First-principles data

Crystal; Space group; System; Method; Result
triclinic TiZrTe6; P-1; -; DFT-r2SCAN; DOS near EF (about ±0.4 eV) 0.305 states/eV per atom
tetragonal CuIrO4; I41md; -; DFT-PBEsol; "DOS near EF (about ±0.4 eV) 0.597 states/eV per atom; Voigt–Reuss–Hill shear modulus 64.22 GPa; Young's modulus (Voigt–Reuss–Hill average) 175.0 GPa; c11 410.6 GPa; c12 63.69 GPa; c13 151.9 GPa"
tetragonal Zn6Cu4PtPd; I4/mmm; -; DFT-r2SCAN; DOS near EF (about ±0.4 eV) 0.289 states/eV per atom
Mo3WTi2C6; P-3m1; -; DFT-HSE06; DOS near EF (about ±0.4 eV) 0.334 states/eV per atom
hexagonal AlMnNb; P63/mmc; no spin; rev-vdW-DF2; DOS near EF (about ±0.4 eV) 1.440 states/eV per atom
tetragonal Cu8Ni2RuCo; I4/mmm; -; DFT-PBEsol; "DOS near EF (about ±0.4 eV) 0.844 states/eV per atom; spin polarization around the Fermi energy -11.34 %; Voigt–Reuss–Hill shear modulus 69.53 GPa; Young's modulus (Voigt–Reuss–Hill average) 186.3 GPa; c11 241.8 GPa; c12 176.7 GPa"
trigonal NbTaN2; P-3m1; on the lattice of TaMoN2; DFT-PBEsol; DOS near EF (about ±0.4 eV) 0.268 states/eV per atom
Bi2SbS4; Imma; -; BEEF-vdW; DOS near EF (about ±0.4 eV) 0.340 states/eV per atom
orthorhombic Ir5CrSc6; Immm; at 3 GPa; DFT-r2SCAN; "DOS near EF (about ±0.4 eV) 0.310 states/eV per atom; spin polarization around the Fermi energy 16.49 %; highest spin magnetic moment among all atomic sites 3.568 μB"
trigonal Ag3FeC6N6; P-31m; -; WC; "DOS near EF (about ±0.4 eV) 0.376 states/eV per atom; spin polarization around the Fermi energy -54.81 %; highest spin magnetic moment among all atomic sites 0.690 μB"
monoclinic Au8Fe3; C2/m; spins ferromagnetic; rVV10; "DOS near EF (about ±0.4 eV) 0.839 states/eV per atom; spin polarization around the Fermi energy -66.13 %; highest spin magnetic moment among all atomic sites 3.010 μB"
W18O49; P2/m; -0.75% biaxial strain in the (001) plane; DFT-PBEsol; "DOS near EF (about ±0.4 eV) 0.186 states/eV per atom; E(ε) − E(0) 2.342 meV/atom; mean in-plane stress σ∥ (positive = tensile) -3.845 GPa"